## bare (110)-oriented tantalum surface, ordered monolayer of the thiol C12H23F3S (R-SH → RS* + ½ H2, R = 12,12,12-trifluorododecyl), 1-molecule cell, 3.26 molecules/nm²
optB88-vdW on rev-vdW-DF2 geometries results
remark: not checked against measurements; noisy by about 0.05 eV
work function of the uncoated surface: 4.98 eV

## bare Pt(111), ordered monolayer of the thiol C11H24OS (R-SH → RS* + ½ H2, R = 11-hydroxyundecyl), 3.75 molecules per nm², 1 per cell
optB88-vdW on rev-vdW-DF2 geometries results
remark: not checked against measurements; noisy by about 0.05 eV
work function of the uncoated surface: 5.98 eV

## bare (111)-oriented nickel surface, ordered monolayer of the thiol C6H6S (R-SH → RS* + ½ H2, R = phenyl), 1-molecule cell, 3.21 molecules/nm²
r2SCAN+rVV10 on rev-vdW-DF2 geometries results
remark: not checked against measurements
work function of the uncoated surface: 5.01 eV

## clean θ-TaN(0001) slab terminated in Ta, ordered monolayer of the phosphonic acid C4H11O3P (R-PO(OH)2 → RPO3H* + ½ H2, R = butyl), 2-molecule cell, 3.84 molecules/nm²
BEEF-vdW on rev-vdW-DF2 geometries results
remark: not checked against measurements
work function of the uncoated surface: 5.25 eV